DFT results

Task: estimate the rVV10 result for C₈H₈Br₄ in P2₁/c, #14.
Answer: calculated band-gap energy 2.95 eV

Q: What does sX-LDA give for LaZnPO in R-3m?
A: The calculated band-gap energy is 1.71 eV.
Experimentally, LaZnPO (P4/nmm) has a band gap of 1.5 eV (approximate).

Q: What does HSE06 give for rhombohedral AlBiO₃ in R3c, #161?
A: The calculated band-gap energy is 4.22 eV.

Task: estimate the r2SCAN result for InBiSe2 in R3m (R3m order with 40% unlike pairs).
Answer: calculated band-gap energy 0.75 eV